In experiments on bulk Si3N4 (amorphous), the band gap is 5.0 eV (298 K). With DFT (r2SCAN), we obtain for a (0001) slab of β-trisilicon tetranitride (slab thickness = 5.8 Å) a calculated electronic band gap of 2.8 eV.

Calculations on a B substitutional on C (B_C) in 211 MAX phase vanadium aluminium carbide (1 in every 8 substituted) with DFT (r2SCAN) yield a substitution energy E_sub of 0.8 eV.

With MACE-MPA-0 (machine-learned potential), we obtain for orthorhombic Mo1 Si6 W2 (space group Fmmm) a B_0 of 288 GPa.

In experiments on bulk Ga1 In1 O3 (β-Ga2O3 type, C2/m), the band gap is 3.3 eV (approximate). With HSE06@PBE, we obtain for a (0001) slab of rhombohedral Ga1 In1 O3 (space group R3̄) (slab thickness = 9.3 Å) a calculated minimum direct band gap of 3.591 eV.